DFT results

According to DFT (r2SCAN), CeMgPt (space group P-62m) has a nearest neighbours (Mg–Pt) of 2.72 Å and a nearest neighbours (Ce–Pt) of 3.07 Å.
According to r2SCAN+U, NaLi2UCl6 (space group R3) has a sizes of spin moments (with spin-orbit coupling, U) of 2.61 μB and a net spin moment (with spin-orbit coupling) of 2.90 μB per formula unit.
At the DFT (r2SCAN) level, VCo4Pt (space group P6/mmm) shows a magnetisation of 0.82 T and a spin polarisation at Fermi level of -46 %.
At the DFT (r2SCAN) level, Sc2Mn3Si4 (space group P2_1/c) shows a log moment slope with log volume of 1.79 and a hydrostatic bulk modulus of 86.4 GPa.
At the r2SCAN+rVV10 level, Rb2Sc2PaS6 (space group C2/m) shows a sizes of spin moments (with spin-orbit coupling, Pa) of 0.78 μB and a net spin moment (with spin-orbit coupling) of 0.93 μB per formula unit.
According to DFT (r2SCAN), YCu4Ge2 (space group Cmmm) has an electrons per atom (filled shells, Ge 4p) of 3.3 and a band centre from the Fermi level (filled shells, Ge 4p) of -3.73 eV.
According to r2SCAN+U+rVV10, Fr3FeCl5 (space group I4/mcm) has an energy above hull of 15 meV/atom, a density of 4.71 g/cm³ and a formation energy with spin-orbit coupling of -1.915 eV/atom.
At the r2SCAN+rVV10 level, 1T-TiS2 shows a mean electron effective mass of 0.65 m_e. In the lab, it shows an electron mass of 1.5 m_e (C6, single crystal, 9e+20 carriers per cm³, 298 K, n-type, Ti-rich).
At the DFT (r2SCAN) level, Ca2Au6Zn3 (space group R-3c) shows an electrons per atom (filled shells, Au 5d) of 9.8, a band centre from the Fermi level (filled shells, Au 5d) of -4.77 eV, an electrons per atom (filled shells, Zn 3d) of 10 and a band centre from the Fermi level (filled shells, Zn 3d) of -7.73 eV.
At the r2SCAN+rVV10 level, Cs2Sn3Br8 (space group C2/m) shows a formation energy of -1.18 eV/atom.
At the DFT (r2SCAN) level, LuPt2Be (space group Cmcm) shows a permittivity at 633 nm (ε1) of -3.4 and a permittivity at 633 nm (ε2) of 21.
According to r2SCAN+rVV10 shifted to the HSE06 gap, α-Pb3O2(SO4) has a refractive index at 589 nm (perpendicular to the ab plane) of 2.09, a refractive index at 589 nm (along a) of 2.20 and a refractive index at 589 nm (along b) of 2.20.
At the DFT (r2SCAN) level, Sr8Rh3RuO16 (space group I-4) shows a shear modulus of 60.3 GPa, a Young's modulus of 158 GPa, a Poisson ratio of 0.31, a density of 5.91 g/cm³, a hydrostatic bulk modulus of 137 GPa and a universal anisotropy index of 0.26.
According to DFT (r2SCAN), cubic Y2O3 has a mean electron effective mass of 0.58 m_e.
According to DFT (r2SCAN), CaMn4P2 (space group Cmmm) has a formation energy of -0.58 eV/atom.
At the DFT (r2SCAN) level, CuHg2F8 (space group C2/m) shows a largest spin moment within a sphere of 0.82 μB.
At the DFT (r2SCAN) level, ThHfN2Te (space group P2_1/m) shows a volume of 21.3 Å³/atom.
At the r2SCAN+U level, CrZrO4 (space group P2/c) shows an electron density of states mass of 4.5 m_e, an effective density of conduction states at 300 K of 2.4e+20 per cm³, a distance to the next conduction band of its spin of 0.20 eV, a hole mass of 3.0 m_e, a hole density of states mass of 4.6 m_e and an effective density of valence states at 300 K of 2.5e+20 per cm³.
According to DFT (r2SCAN), HfZrRh2Bi2 (space group Pm) has an energy above hull of 0.0 meV/atom, a cohesive energy of 5.37 eV/atom, a density of 11.36 g/cm³ and a formation energy with spin-orbit coupling of -0.739 eV/atom.
According to r2SCAN+rVV10, CsNaTl2Cl4 (space group Imma) has a formation energy of -1.64 eV/atom.
At the DFT (r2SCAN) level, ScAg8 (space group I4/mmm) shows an elastic constant (C11) of 143 GPa, an elastic constant (C12) of 61.3 GPa, an elastic constant (C13) of 93.0 GPa, an elastic constant (C33) of 119 GPa, an elastic constant (C44) of 44.0 GPa and an elastic constant (C66) of 14.4 GPa.
At the DFT (r2SCAN) level, Hf5ZrZn6 (space group Immm) shows an interband ε2 (3 eV) of 14 and an interband ε2 (5 eV) of 7.4.
According to r2SCAN+rVV10, GeF2 (space group P2_12_12_1) has a bulk over shear modulus of 1.66, a longitudinal sound speed of 2.96 km/s, a transverse sound speed of 1.71 km/s, a mean sound speed of 1.90 km/s, a Debye temperature of 228 K and a minimum lattice thermal conductivity of 0.58 W/(m K).
According to DFT (r2SCAN), NaMgAsO4 (space group I-4) has an electron density of states mass of 0.49 m_e, an effective density of conduction states at 300 K of 8.5e+18 per cm³, a distance to the next conduction band of 4.23 eV, a hole mass of 13 m_e, a hole density of states mass of 31 m_e and an effective density of valence states at 300 K of 4.3e+21 per cm³.